Simulation summary

We ran PBE0@PBE on ordered In0.25Al0.75P [Pm, monoclinic] and found that its calculated band gap is 2.99 eV.